| compound | space group | system | experiment | method | remark | result |
|---|---|---|---|---|---|---|
| ruthenium dinitride | Pnnm, #58 | (001) facet, slab thickness = 4.0 Å | - | r²SCAN+SOC | - | surface energy 1.78 J/m² |
| Ta2W2S7Te | P1 | neutral Ta vacancy (4-fold site), 24-atom cell | - | r²SCAN+D3(BJ) | - | average DOS within approximately ±0.4 eV of the Fermi level 0.356 states/eV per atom |
| fluorite-type magnesium fluoride | - | - | MgF2 (P42/mnm): band gap 12.0 eV | LDA | - | theoretical band gap 6.18 eV |
| strontium trisulfide | P4̄2₁m, #113 | (100) facet, slab thickness = 16.6 Å | - | LDA | - | electron affinity χ 4.09 eV |
| ordered Ba₀.₅Sr₀.₅Se₀.₇₅Te₀.₂₅ | I4/mmm, #139 | - | - | PET-OMAD-S (machine-learned potential) | - | formation energy from the elements -1.92 eV atom⁻¹ |
| Sc3RuGa3Ge2 | P31m | neutral Ga-on-Ge antisite, 54-atom cell, from the pure elements | - | SevenNet-0 (machine-learned potential) | - | defect formation energy 0.40 eV |
| ordered Zr₀.₅Ti₀.₅S₂ | C2/m, #12 | - | - | r²SCAN+D3(BJ) | - | lattice constant a 13.06 angstrom; b-axis length 3.545 angstrom; unit-cell edge length c 6.141 angstrom |
| pseudobrookite magnesium dititanate | - | Ag atom occupying a Mg lattice site, site fraction 1/6 | undoped MgTi2O5 (Cmcm): band gap 3.6 eV (298 K) | RS-DDH | doubtful | theoretical largest eigenvalue gap in the neighborhood of the Fermi level 2.614 eV |
| Si₂CN₄ | Aea2, #41 | Ge atom occupying a C lattice site, site fraction 1/4 | - | PET-OMAD-S (machine-learned potential) | - | energy of substitution 2.85 eV |
| HfTi₄MoN₆ | C2/m, #12 | neutral vacant N site (next to 2 Hf and 4 Ti), calculated in a cell of 36 atoms | - | HSE06 | - | average DOS within approximately ±0.4 eV of the Fermi level 0.304 states/eV per atom |
| D019 Ti3Sn | P63/mmc | - | - | HSE06 | - | average DOS within approximately ±0.4 eV of the Fermi level 0.772 states/eV per atom |
| PtNi₂Si₄ | R3̄m, #166 | - | - | PBEsol+DMFT | - | largest persistent d-electron local moment in the paramagnet 0.000 μ_B; largest instantaneous d-shell magnetic moment 0.970 μ_B; quasiparticle mass enhancement 1.043 |
| Ti6CSb2 | Fm-3m | (111) surface, 14.3 Å film | - | r²SCAN | - | WF 4.02 eV |
| Ir₅CuAl₄ | P4/mmm, #123 | (110) facet, slab thickness = 8.4 Å | - | GGA-PBEsol | - | average DOS within approximately ±0.2 eV of the Fermi level 0.661 states/eV per atom |
| Fe₄CoAl | P4/mmm, #123 | - | - | GGA-PBEsol | - | lowest zone-centre optic mode frequency (negative when imaginary) 150.8 cm⁻¹ |
| Mg₂YBiO₆ | R3, #146 | neutral vacant O site (site 2 of 2), calculated in a cell of 40 atoms | - | DD-r²SCANH | - | theoretical HOMO-LUMO gap 2.358 eV |